DFT results

Ta3NbMo8 (Immm) by r2SCAN meta-GGA → bulk modulus 250 GPa
C18H14Cl4N2O6 (#2) by r2SCAN+rVV10 → bulk modulus 20 GPa
ScTiV2O6 (R3) by r2SCAN+U → bulk modulus 202 GPa
BaAu2F12 (P1) by r2SCAN+rVV10 → bulk modulus 20 GPa
Sr2Ir2Si (#15) by r2SCAN meta-GGA → bulk modulus 92 GPa
MgMn4O8 (#2) by r2SCAN+U → bulk modulus 108 GPa
Zr6RuIr (#139) by r2SCAN meta-GGA → bulk modulus 125 GPa
Zr5AlSb3 (#193) by r2SCAN meta-GGA → bulk modulus 118 GPa